Simulation summary

- K2Au4AsP (C2), 3 + 3 superlattice: r2SCAN meta-GGA hole effective mass (harmonic mean over directions) 0.286 m0
- CoNiSi (Pnma): MACE-MPA-0 (machine-learned potential) cell volume per atom 11 A^3/atom